Task: estimate the r²SCAN + spin-orbit coupling + Boltzmann transport with a constant mean free path result for AuCu3-type ScIn3 [Pm-3m] (r2SCAN-optimized geometry) (remark: the same calculation in r2SCAN missed its lab check).
Answer: apparent Hall density at T = 295 K based on the magnitude of the average RH 4.03 ×10²² cm⁻³ and Hall mobility μH at 295 K per nanometer of mean free path 1.38 cm²/Vs

Q: What does transition-state theory on r²SCAN+rVV10 give for the reaction Zr(NMe2)4 → Zr(NMe2)3* + NMe2* (Zr(NMe2)4 = tetrakis(dimethylamido)zirconium) at a full inhibitor layer of acetic acid (bound by AcOH → C2H3O2* + ½ H2; 7.4 per nm²), less one molecule per cell, on clean W(110) surface (cell footprint 1.48 nm², gas pressure set to 10 Pa) (remark: not checked against measurements; a higher saddle may lie on the way; from a constrained structure, not a true saddle; the inhibitors move aside, over an unknown barrier; with estimated vibrations)?
A: The lg(A/s⁻¹) for the forward reaction of the adsorbed reactant, T = 250 °C is 8.4 and the log10 k_fwd (k_fwd in s⁻¹, adsorbed reactant) at 250 °C is -18.0.

Q: What does r²SCAN give for an O atom (bonded to 2 In and 1 Ga; 2.90 Å from the defect) at an O vacancy (charge +2; the missing O was bonded to 3 In and 1 Ga; nearest metals In at 2.2 Å, In at 2.4 Å, Ga at 2.6 Å, In at 2.8 Å and In at 3.8 Å) in amorphous indium gallium zinc oxide with an atomic ratio of In:Ga:Zn = 4:1:1 (remark: such values missed their lab check; a learned potential made the glass)?
A: The ¹⁷O NMR quadrupolar coupling parameter C_Q is 4.06 MHz and the electric-field-gradient (EFG) asymmetry η is 0.49.

Q: What does HSE06 on r²SCAN geometries give for a Ga atom (neighbours O at 1.84, 1.89 and 1.89 Å; nearest metal Zn at 2.95 Å; 1.84 Å from the defect) with the most spin in its sphere at an O vacancy (charge +1; the missing O was bonded to 1 Ga and 2 Zn; nearest metals Ga at 1.8 Å, Zn at 2.1 Å, Zn at 2.1 Å, Zn at 3.2 Å and Zn at 3.5 Å) in amorphous InGaZnO4 generated with a cooling rate of 3 K/ps (remark: not checked against measurements; a learned potential made the glass; this method's Ga and In couplings were 30 to 70% too small in two measured radicals; the isotropic part lacks core polarization; this form is never the stable one in HSE06)?
A: The ⁶⁹Ga isotropic HFC constant is 2295 MHz, the ⁶⁹Ga principal HFCC (smallest in magnitude) is 2218 MHz, the intermediate-magnitude ⁶⁹Ga A-tensor principal component is 2218 MHz and the gallium-69 principal hyperfine parameter A of largest magnitude is 2450 MHz.

Task: estimate the HSE06 result for Ce-doped o-HfO2 (Pca2₁) at 12.5% of the cation sites, with the dopants layered in successive adjacent cation planes perpendicular to a (stress-free Hf28Ce4O64 cell, monodomain, 1 = long axis, 3 = polarization direction with fluorite as the nonpolar reference) (remark: not checked against measurements).
Answer: C11 350 GPa, C22 401 GPa, C33 389 GPa, C23 131 GPa, C13 105 GPa and C12 142 GPa

Q: What does HSE06 give for Al_In with added H near the a-HfO2/a-In3GaZn2O8 interface (1.5 Å deep in a-In3GaZn2O8, measured from interface 1) (remark: one site in one model; includes a wider rearrangement of the stack; the passivant doesn't stay bonded at the defect; not checked against measurements)?
A: The binding energy (positive if bound) relative to interstitial H 6.3 Å into the amorphous In3GaZn2O8, Fermi level at the VBM of amorphous In3GaZn2O8 is -0.88 eV.

Q: What does rev-vdW-DF2 give for C2 dissociation (C2* → 2 C*) over Mo(111)?
A: The dTS(C–C) of the breaking bond is 3.21 angstrom, the ν_imag of the transition state (magnitude, slab frozen) is 115 cm⁻¹, the total net Bader charge of the adsorbed species in the TS geometry is -2.08 e and the ZPVE correction to the forward barrier height is -0.03 eV.

Task: estimate the transition-state theory on HSE06-D3(BJ)//r²SCAN+rVV10 with a ωB97M-V cluster correction result for the etch step (*Si)SiF3 + HCl(g) → *SiH + SiClF3(g) (HCl breaking the last Si-Si back bond; once the site has reacted with 2 F2) on Si(100)-(2×1):F with one F per dimer atom (periodic slab with a lateral area of 1.18 nm²) (remark: r2SCAN+rVV10 missed its lab check on barriers).
Answer: log₁₀ of the barrier-crossing rate (s⁻¹ per free site) from the gas phase at 25 °C and 1 Torr -28.2, log₁₀ of the barrier-crossing rate (s⁻¹ per free site) from the gas phase at 250 °C and 1 Torr -14.9, log₁₀ of the barrier-crossing rate (s⁻¹ per free site) from the gas phase at 600 °C and 1 Torr -7.8 and log10(k/s⁻¹) for barrier crossing from the adsorbed state at 25 °C -21.1

Task: estimate the detailed balance with unit sticking on optB88-vdW//rev-vdW-DF2 result for CH2NH adsorbed on Al/Rh-terminated RhAl(110) (remark: the same calculation in rev-vdW-DF2 missed its lab check on binding energies).
Answer: base-10 logarithm of the desorption rate constant in s⁻¹ at 200 °C 4.3, base-10 logarithm of the desorption rate constant in s⁻¹ at 300 °C 6.6 and base-10 logarithm of the desorption rate constant in s⁻¹ at 400 °C 8.2

Task: estimate the r²SCAN+rVV10 result for NH2 adsorbed on hydroxylated β-Ga2O3(010) with 5.8 terminal OH and 5.8 bridging OH per nm² (molecular adsorption, coverage 0.73 nm⁻²).
Answer: shortest N_ads–Ga_surf bond distance 2.10 angstrom and largest change in N–H bond distance upon adsorption -0.006 angstrom

Q: What does PBE0-D3(BJ)//ωB97X-D3(BJ) give for the gas-phase dissociative ionization e⁻ + Mo(CO)5(PMe3) → Mo(CO)5 + PMe3⁺ + 2 e⁻ (remark: not checked against measurements)?
A: The thermodynamic threshold (T = 0 K) is 9.65 eV.

Q: What does rev-vdW-DF2 give for pseudomorphic Ru/Ag(111) (remark: the same calculation in r2SCAN+rVV10 missed its lab check on wetting)?
A: The ΔEf (ML 1) per atom vs. unstrained bulk metal, negative for wetting is 1.89 eV, the layer-resolved formation energy per atom, ML 2, relative to unstrained bulk metal is -0.24 eV, the layer-resolved formation energy per atom, ML 3, relative to unstrained bulk metal is 0.23 eV, the excess surface energy of the monolayer-covered substrate over the bare substrate, bulk-metal reference is 4.15 J/m², the average energy per atom to desorb the whole first monolayer as free atoms is 5.27 eV and the ΔE_bury per atom (first ML beneath one substrate layer) is -0.47 eV.